Calculated properties

1. monoclinic SnGeTe₂ [Cm, monoclinic], (010) surface plane, d_slab = 4.3 Å: LDA ionization energy 4.57 eV